{"formula": "short-circuited TiN(111)/Hf0.5Zr0.5O2(001)/TiN(111) capacitor with a polar Pca2_1 film and Ti-terminated electrodes", "case": "8 cation planes thick, ordered alloy, rock-salt TiN strained to fit the film, abrupt single-domain model, polarization counted from cubic fluorite, polarized from bottom to top, with one added H atom between cation planes 3 and 4 from the bottom, one per 79 Å², neutral cell, planes counted from the interface that the polarization points away from", "xc": "r2SCAN+rVV10", "remark": "not checked against measurements; the film became distorted at an interface", "local density of states at the Fermi energy in cation plane 7 [per eV per cation]": 0.094, "local density of states at the Fermi energy in cation plane 8 [per eV per cation]": 0.35}
{"formula": "a shorted capacitor of wurtzite Al0.67Sc0.33N (0001) between Ti-ended TiN(111) electrodes", "case": "8 cation planes thick, ordered alloy with zigzag chains of the rarer cation, rock-salt TiN strained to fit the film, abrupt single-domain model, polarized from bottom to top, with one N moved from the film's outermost layer into the electrode at the top interface, one per 55 Å², neutral cell, planes counted from the interface that the polarization points away from", "xc": "r2SCAN+rVV10", "remark": "not checked against measurements; the electrode is strained by up to 5.6%", "local density of states at the Fermi energy in cation plane 7 [per eV per cation]": 0.0080, "local density of states at the Fermi energy in cation plane 8 [per eV per cation]": 0.023}